First-principles data

Formula, Space group, System, Functional, Volume [Å³ per atom]
trigonal SrNa2Se2, P-3m1, (11-20) in-plane biaxial strain of +1%, PBEsol+D3(BJ), 26